First-principles data

According to r²SCAN, Cu4ZrPd3 (Im-3m) (remark: doubtful: it includes the strain energy of another functional's geometry) has an excess enthalpy over a mechanical mixture of Pm-3m CuZr and Pm-3m CuPd of -34.25 meV atom⁻¹.